{"compound": "ferroelectric Pca2_1 HfO2(001) film sandwiched between W(110) electrodes under short-circuit conditions", "system": "8 cation planes thick, bcc W strained to fit the film, abrupt single-domain model, polarization counted from cubic fluorite, with 1/2 O removed for each outermost cation at its top interface, polarized toward the top interface", "method": "PBEsol on r²SCAN+rVV10 geometries", "remark": "not checked against measurements", "top-contact Schottky barrier for electrons minus that of the stoichiometric contact [eV]": -0.79}
{"compound": "hydroxylated (001) surface of anatase TiO2, bearing 4.7 terminal OH groups per square nanometre", "system": "reaction OH* + NH3 → NH2* + H2O (surface group's replacement), 1.28 nm² surface cell", "method": "ωB97M-V//r²SCAN+rVV10", "remark": "not checked against measurements", "E_ads of the unreacted molecule (negative = bound) [eV]": -0.84, "energy change on going from the separated reactants to the separated products [eV]": 0.74, "energy change from separated reactants to products still adsorbed on the surface [eV]": 0.13, "product desorption energy [eV]": 0.61}
{"compound": "single ruthenium adatom at the Co-substituted A step (square microfacet) of Ru(0001), Co in every third edge site", "method": "transition-state theory on r²SCAN+rVV10 with PBEsol's prefactor", "remark": "this method missed its lab check on barriers; functionals disagree on its spin; the added element's arrangement is assumed", "downhill hop rate across the step edge, per path, 25 °C [s⁻¹]": 0.0029, "downhill hop rate across the step edge, per path, 100 °C [s⁻¹]": 3.1, "downhill hop rate across the step edge, per path, 250 °C [s⁻¹]": 8500, "downhill hop rate across the step edge, per path, 400 °C [s⁻¹]": 690000}
{"compound": "ordered Hf0.5Zr0.5O2", "space_group": "Pc, monoclinic", "system": "tungsten incorporated on the hafnium sublattice adjacent to a hafnium vacancy, polar orthorhombic phase, Hf and Zr in alternate (001) planes, charge -3, spin 1/2, about C1 symmetry, nucleus: O with 1 W at 1.82 Å and 1 Zr at 2.13 Å, 1.82 Å from the atom with the most spin", "method": "HSE", "¹⁷O A-tensor eigenvalue of smallest magnitude [MHz]": 8.26, "¹⁷O A-tensor eigenvalue of intermediate magnitude [MHz]": 16.2, "principal component of A(¹⁷O) with the largest absolute value [MHz]": -26.9, "core contribution to the ¹⁷O Fermi contact term [MHz]": 6.06}